Computed values

- V5B6 (Cmmm, #65), compare: mixture: DFT-PBEsol V_PBEsol 8.52 A^3/atom, E_form at the PBEsol level -0.890 eV atom⁻¹
- MnCo3Ge2 (P-3m1), (01-12) surface: DFT-r2SCAN work function φ 4.64 eV
- Zn2Si2AsP3 (C2, #5): the study of doping limits (r2SCAN, against HSE06's band edges) E_CBM − E_pin for n-type doping 0.13 eV, p-type dopability limit above the valence band edge -0.09 eV, lower of the two doping limits, each measured into the gap from its band edge -0.09 eV
- antiperovskite InPr3N(100): the study of adsorption in HSE06+D4 (starting from r2SCAN's structures) HSE06+D4 adsorption energy of hydrogen -0.94 eV, HSE06+D4 adsorption energy of nitrogen -1.71 eV, E_ads(H) − E_ads(N) (HSE06+D4) 0.77 eV
- GdMg3Ni8 (R3m): DFT-r2SCAN bulk modulus K 134 GPa
- Sn2RuMg (Fm-3m, #225): DFT-r2SCAN cell volume per atom 18.7 A^3/atom
- TaCrCa2O6(110) (P21/c, #14): DFT-r2SCAN surface energy 1.49 J/m²
- Pt2Cr(001) (I4/mmm, #139): RPBE DFT-RPBE adsorption energy E_ads of O 1.82 eV, OH adsorption energy (RPBE) 0.77 eV, ΔE_O* − ΔE_OH* from RPBE 1.05 eV
- Mg2GeO4 (Fd-3m, #227): DFT-r2SCAN clamped-ion permittivity ε_∞ computed with the r2SCAN functional 3.17
- SrPtP2O8 (C2/m, #12): r2SCAN+rVV10 cell volume per atom 12.5 A^3/atom
- ErPtP (P-6m2): DFT-r2SCAN cell volume per atom 18.5 A^3/atom
- Mo3InS3(10-10) (P63/m, #176): DFT-r2SCAN work function φ 4.11 eV
- CoMn3Si4 (R3, #146): DFT-PBEsol bulk modulus K 226 GPa
- Zr6As2O (C2/m, #12): DFT-PBEsol G-modulus 69 GPa, Young's modulus of elasticity 178 GPa
- β-Rb2C2O4: r2SCAN+rVV10 D_calc 3.44 g/cm3, decomposition energy (negative if stable) 30 meV/atom, atomization energy per atom 5.24 eV atom⁻¹
- Al3SiCN3(013) (Pm, #6): DFT-r2SCAN surface energy 2.55 J/m²
- TiPt2Si (Pnma, #62): DFT-r2SCAN G-modulus 60 GPa, Young's modulus of elasticity 165 GPa
- Sr2Mg(AsO4)2 (P21/c): DFT-r2SCAN D_calc 4.23 g/cm3, decomposition energy (negative if stable) 13 meV/atom, atomization energy per atom 5.01 eV atom⁻¹
- CuZr3N (Cmcm, #63): DFT-r2SCAN net spin moment 0.00 μB per atom
- Au4Ca5 (P21/c, #14): DFT-r2SCAN E_f -0.80 eV atom⁻¹
- TaCuAg2Te4 (P-42m, #111), neutral Te vacancy (V_Te), in the tellurium-rich limit: DFT-r2SCAN formation energy 2.85 eV
- InNaBr4 (P212121, #19): DFT-r2SCAN D_calc 3.80 g/cm3, decomposition energy (negative if stable) 23 meV/atom, atomization energy per atom 2.73 eV atom⁻¹
- GaHf6N3 (P21/m), (20-1) surface: DFT-r2SCAN surface energy 1.60 J/m²
- GaCu3Nb2(11-20) (P63/mmc, #194), slab: large: DFT-r2SCAN r2SCAN-calculated fluorine adsorption energy ΔE_F -1.794 eV